DFT results

sodium lithium sulfide Na$_{2}$LiS$_{3}$ (Amm2), +1% biaxial strain parallel to (001) / RPBE / calculated smallest valence-to-conduction band gap at the same k-point 1.630 eV
Cu (Fd$\bar{3}$m) / DFT (PBEsol) / electronic DOS in a window of about ±0.2 eV centered on the Fermi energy 0.328 states/eV per atom